Formula  Symmetry  Method  Result  measured
AsTaO₄  No. 65  DFT-PBE  mean atomic volume 12.4 Å³ per atom  -
PbSe  F-43m  rev-vdW-DF2  theoretical density 5.935 g/cm3; average nearest-neighbor distance 2.963 Å; lattice parameter a 6.842 Å; shortest Pb–X distance (X any atom) 2.963 Å  PbSe (Fm-3m): density 8.15 g/cm³ (300 K)